Computed values

Crystal	Symmetry	Case	Theory	Remark	Result
HfB2 (hafnium diboride)	P6/mmm	Cu impurity, element-rich limits at μ_i = μ_i(pure element) or where a vacancy formation energy reaches zero, other compounds neglected	optB86b-vdW on r2SCAN geometries	not checked against measurements; may not be converged with the cell's size; this route is in doubt	equilibrium activation energy for diffusion by the interstitial mechanism, relative to its most stable site (Hf-rich limit) 8.86 eV; equilibrium activation energy for diffusion by the interstitial mechanism, relative to its most stable site (B-rich limit) 8.15 eV
the gas-phase ligand exchange VCl4 + Al(CH3)3 → V(CH3)Cl3 + Al(CH3)2Cl	-	-	ωB97X-D3(BJ)	-	reaction entropy ΔS_r (298 K, 1 bar) 16.0 J/(mol K); ZPE contribution to the enthalpy of reaction 1.0 kJ/mol
reaction CH2N* → CH2* + N* on Si-terminated ZrSi2(021) (axes c < a < b)	-	-	optB88-vdW//rev-vdW-DF2	not checked against measurements	reaction energy E_rxn, non-interacting separate adsorbates -0.57 eV
HF on the (321) surface of molybdenum precovered with 10.8 fluorine atoms per nm²	-	slab area 1.11 × 10⁻¹⁴ cm² per cell	rev-vdW-DF2	-	net adsorbate charge (Bader partitioning of the electron density) -0.01 e; adsorbate-induced work function change -0.06 eV; top harmonic vibrational frequency of the adsorbed species 3738 cm-1
alpha-quartz SiO2	P3221	As on Si's site next to N on O's site, charge +1, spin 1/2, about C1 symmetry, nucleus: As with 3 O at 1.68 Å and 1 N at 1.76 Å, part of the defect, 1.76 Å from the atom with the most spin	HSE06	the isotropic part lacks core polarization; in a test radical the isotropic part was over 25% off the all-electron value	⁷⁵As hyperfine principal component A_1 (ordered by increasing magnitude) -116 MHz; ⁷⁵As principal hyperfine coupling constant of intermediate magnitude -122 MHz; principal HFCC A(⁷⁵As), greatest in magnitude -130 MHz
adsorbate-free Ru(0001)	-	surface Ru atom (bonded to 9 Ru, and to Ti of the adsorbate; level with the adsorbate-free surface's top heavy atom) beside the adsorbed product of the step TiCl4 → TiCl3* + Cl*, areal coverage of 0.99 per square nanometer	r2SCAN+rVV10	the product may have lower forms	length of the shortest ruthenium–ruthenium bond 2.59 Å; Ru-Ru bond length (max) 2.73 Å; Ru(surface)-Ti(adsorbate) bond distance 2.17 Å
HfCl4 on mono-H-terminated Si(100)-(2×1), both dimer atoms carrying one H each	-	associative (non-dissociative) adsorption at 0.85 nm⁻²	RPA+rSE@PBEsol//r2SCAN+rVV10	not checked against measurements	E_ad (negative values indicate attraction to the surface) -0.54 eV
amorphous InGaZnO4 surface with OH at an areal density of 6.9 nm⁻²	-	C atom (bonded to 2 F, and to O and Ga of the surface) of intact adsorbed CF2, areal coverage of 0.86 per square nanometer	r2SCAN ΔSCF on r2SCAN+rVV10 geometries	its lab check passed, but had no case like this; one small patch, and a learned potential made the glass; the surface is metastable, as it has a lower form; a bond of the surface opens	C 1s binding energy (referenced to the vacuum level of the adsorbate-free surface, calibrated to one measured line) 294.23 eV
decomposition of surface-bound CH3N(C)CH2 to surface-bound CH3N(C)CH and hydrogen adatom on W(110)	-	-	RPBE//rev-vdW-DF2	-	intrinsic activation energy of the surface step, from the adsorbed reactant 0.54 eV
post-reactive complex for MoOF4 + SiH(CH3)3 → MoH(O)F3 + SiF(CH3)3 (ligand exchange, gas phase)	-	S = 0	ωB97X-D3(BJ)	-	r_Si–F (bond formed during the reaction) 1.66 Å; Mayer bond order (MBO) of the Si–F bond created during the reaction 0.85
rutile-structured TiO2 with 2 aluminum substituted for titanium and 1 missing oxygen atom per 16 formula units	-	lowest-energy config. found, fully strained (101) epi film on SnO2, SG P1, ideal rutile a, b, c axes	PBEsol	the same calculation in PBEsol on the r2SCAN+rVV10 structure missed its lab check; the rutile cell can't hold a distortion that may lower it; for one orientation of the dopants	clamped-ion permittivity ε_∞,a 5.52; high-frequency dielectric constant along b 5.48; electronic (ion-clamped) permittivity along c 7.06
rutile TiO2 with 2 Y for Ti and 1 O vacancy in 8 formula units	-	lowest arrangement found, (110) film clamped to the lattice of RuO2, space group Cm, the ideal rutile cell's axes a ≤ b, single domain at 0 K and fixed strain	r2SCAN+rVV10 with PBEsol's Born charges and ε∞	this method missed its lab check; the rutile cell is partly reconstructed; for one orientation of the dopants; the cell is polar, so this may be a frozen ferroelectric's response; undoped rutile TiO2 comes out much too soft	large-signal ε_r (E ⊥ film plane, ±1 MV/cm) 13.6; electric-field-induced polarisation normal to the film plane at 1 MV/cm 1.12 μC cm⁻²; energy stored per unit volume at a through-thickness field of 1 MV/cm 0.56 J/cm³